Calculated properties

At the r2SCAN level, Ti2NbAl9 [C2/m] shows a lattice constant a of 13.79 angstrom, a unit-cell parameter b of 5.404 angstrom, a c-axis lattice parameter of 5.072 angstrom, a theoretical density of 3.812 g/cm3, an average nearest-neighbor distance ⟨dNN⟩ of 2.694 angstrom and a lattice parameter β (conventional cell) of 96.20 deg. According to SevenNet-0 (machine-learned potential), orthorhombic GaAlNSb [Pmm2] (remark: doubtful: it relaxed to a cell whose proportions differ from the given one's by over 8%) has a formation enthalpy of -0.2 eV/atom. According to r2SCAN, a 2D sheet of SnPtSe4 (ΔL/L0 = +2.4% along the in-plane direction orthogonal to a shortest lattice vector, other dimensions clamped) has a calculated minimum direct band gap of 1.422 eV. According to PBE, monoclinic FeB3C [P2_1/c] has an average volume per atom of 7 Å^3/atom. At the PET-OMAD-S+D3(BJ) (machine-learned potential) level, monoclinic MoCrO3S3 [Pm] shows an incompressibility of 12 GPa. According to r2SCAN, TaNb3C2N2 [I4/mmm] (-1% biaxial strain in the (001) plane) has an average volume per atom of 11 Å^3/atom. According to PBE, Sc3AlN4 [Pm] (-3% biaxial strain in the (010) plane, other dimensions held) has an average nearest-neighbor distance ⟨dNN⟩ of 2.017 angstrom, a minimum distance from Sc to its nearest neighbors of 2.021 angstrom and a maximum first-shell Sc–neighbour separation r_max of 2.206 angstrom. In experiments on CsI (Pm-3m), the melting point is 899 K (ice calorimetry). According to r2SCAN, CsCl-type CsI [Pm-3m] has a direction-averaged hole mass mh (harmonic mean) of 1.008 m₀ and a melting temperature Tm of 702.2 K. According to LDA, monoclinic YSc2Al3N6 [C2/m] (+2% biaxial strain in (001), no Poisson relaxation) has a direction-averaged hole mass mh (harmonic mean) of 0.464 m₀. At the PBEsol level, trigonal Ga3PAs2 [P3m1] shows a c33 of 154.2 GPa, a c44 of 41.00 GPa, a polycrystalline Poisson's ratio ν (Hill average) of 0.241, an empirically estimated Vickers hardness of 7.000 GPa, a polycrystalline longitudinal elastic wave velocity vl of 5.234 km s⁻¹ and a S-wave velocity of the polycrystalline material of 3.058 km s⁻¹. At the PBE+D3(BJ) level, Ge2S3Se [P3m1] shows a theoretical density of 4.439 g/cm3, an average nearest-neighbor distance ⟨dNN⟩ of 2.446 angstrom, a lattice constant a of 3.450 angstrom, a c-axis lattice parameter of 11.62 angstrom and an average of the 6 shortest interatomic distances from the Ge site of 2.457 angstrom. According to PBE, trigonal CSi2 [P3m1] has an average volume per atom of 13 Å^3/atom.